Calculated properties

The (111) surface of B2 YbZn (Pm-3m) (ending in Yb over Zn and, on the other side, ending in Zn over Yb) was studied in r2SCAN, where its mean surface energy equals 1.07 J/m² and its mean tensile surface stress averaged over directions equals 0.5 N/m. Within r2SCAN, the (101) surface of YBi(AsO4)2 (I-4m2) (ending in Bi over 2 O and, on the other side, ending in Y over 2 O) is found to have a mean surface energy of 0.79 J/m² and a mean tensile surface stress averaged over directions of 0.9 N/m.